DFT results

Crystal & Space group & Functional & Result \\
\hline
PdNiCo$_2$N & P4/mmm & r2SCAN & modulus of rigidity (G) 84.5 GPa; elastic modulus (E) 224 GPa; Poisson's ratio ν 0.33; D$_{calc}$ 9.08 g/cm3; K 215 GPa; elastic anisotropy index Aᵁ 0.18 \\
Fe$_4$NiZnO$_8$ & R3m & r2SCAN+U shifted to the HSE06 gap & refractive index extrapolated to infinite wavelength 2.18; high-frequency dielectric constant ε$_∞$ 4.77; refractive index at 589 nm 2.29; Δn (long-wavelength limit) 0.050; double refraction for 589 nm light 0.065; Abbe's number 14 \\
Ca3AtCl5 & Cmmm & r2SCAN+rVV10 & hull distance 50 meV/atom; D$_{calc}$ 3.08 g/cm3; ΔE$_f$ with SOC -2.528 eV/atom \\
SrPdCd2 & Cmcm & r2SCAN & Pd quadrupolar coupling magnitude 117 MHz; position of the highest-frequency peak in the palladium NQR spectrum 34.3 MHz; zz component of the Cd electric-field-gradient tensor in its principal axis system -3.91 ×10²¹ V/m²; asymmetry parameter of the electric field gradient at Cd 0.59 \\
InSr$_3$O & P6$_3$/mmc & r2SCAN+rVV10 & width of the hyperbolic region 0.00 eV; mean interband ε″ (800–2500 nm) 11 \\
CuGe$_2$As$_3$ & Cc & r2SCAN & average volume per atom 22.0 Å3/atom \\
YPSe2S2 & P-1 & r2SCAN+rVV10 & ⟨q$_{Bader}$⟩(Y) 2.00 e; ⟨q$_{Bader}$⟩(P) 1.09 e; ⟨q$_{Bader}$⟩(Se) -0.65 e; ⟨q$_{Bader}$⟩(S) -0.90 e \\
Rb$_2$Rh(NO$_3$)$_5$·H$_2$O & P-1 & r2SCAN & electron DOS effective mass 19 m0; N$_c$ at 300 K 2e+21 cm⁻³; energy offset of the second conduction band from the first 0.06 eV; hole DOS effective mass 21 m0; valence-band effective DOS at 300 K 2.4e+21 cm⁻³; ΔE(VB1–VB2) 0.02 eV \\